Simulation summary

| crystal | space group | method | depth of absorption at 30.4 nm by TDDFT [nm] | depth of absorption at 58.4 nm by TDDFT [nm] | reflectance at 30.4 nm by TDDFT [%] | reflectance at 58.4 nm by TDDFT [%] |
|---|---|---|---|---|---|---|
| InIr2O6 | P21/m | r2SCAN meta-GGA | 11.0 | 7.1 | 1.89 | 10.3 |
| GdNbRu$_{2}$ | P4/mmm, tetragonal | r2SCAN meta-GGA | 9.4 | 8.0 | 3.11 | 9.3 |
| FeB-type YPt | Pnma, orthorhombic | r2SCAN meta-GGA | 9.8 | 12.8 | 3.06 | 3.4 |
| Cs$_{4}$IrO$_{4}$ | C2/m, monoclinic | r2SCAN meta-GGA | 36.2 | 7.3 | 0.59 | 13.3 |